Computed values

- Tutton salt Cs2Cu(SO4)2·6H2O: HSE06 computed least direct gap 4.58 eV
- Co5InSe8 (C2/m): HSE06 computed least direct gap 0.93 eV, computed band gap with spin-orbit coupling 0.32 eV, computed least direct gap with spin-orbit coupling 0.93 eV
- Tl3Tb2YS6 (C2/m): HSE06 (remark: 4f levels left out) computed least direct gap 2.62 eV, computed band gap with spin-orbit coupling 1.98 eV, computed least direct gap with spin-orbit coupling 2.40 eV
- K2PuO6 (C2/m): HSE06 computed least direct gap 2.56 eV
- Ni3OF5 (P1): HSE06 computed least direct gap 2.91 eV
- C14H16O3S (P-1): HSE06 computed least direct gap 4.40 eV, computed band gap with spin-orbit coupling 4.36 eV
- magnesium nickel oxide MgNi2O4 (Cm): r²SCAN+U computed least direct gap 0.79 eV
- tin vanadium oxide SnVO4 (Cmmm): GW (G0W0@r²SCAN) computed least direct gap 1.57 eV, computed band gap with spin-orbit coupling 1.43 eV, distance between the two spins' valence tops 1.58 eV, distance between the two spins' conduction bottoms 0.64 eV, quasiparticle weight at valence top 0.68, quasiparticle weight at conduction bottom 0.68